SrScPd$_2$Al (I$\bar{4}$m2, No. 119), (100) slab, thickness t = 8.5 Å; vdW-DF; work function 2.72 eV
ScZr$_2$N$_3$, slab model of the (10$\bar{1}$0) surface, ~11 Å thick ({211} of the parent cubic lattice); BEEF-vdW; work function 4.18 eV
Ni$_2$Sn$_3$, slab model of the (0001) surface, ~12 Å thick; HSE12s (remark: doubtful); work function 3.97 eV
WRh$_5$ (Amm2, No. 38), (010) slab, thickness t = 6.8 Å; r²SCAN; work function 4.44 eV
V5Cr4Zn (P4/mmm), (101) surface, 11.4 Å film; r²SCAN; work function 3.82 eV
Rh$_4$Zn$_3$Sb (I4/mmm, No. 139), (100) slab, thickness t = 10.8 Å; r2SCAN+D3(BJ); work function 4.73 eV
Ti2PtAl3 (Cmmm), (010) surface, 12.0 Å film; rMS-RPBEl; work function 3.92 eV
Fe$_4$CoPt$_3$ (I4/mmm, No. 139), (100) slab, thickness t = 3.8 Å; HISS (remark: doubtful: the cells may be in different spin or electronic states, so their differences needn't come from the stated change); work function 4.58 eV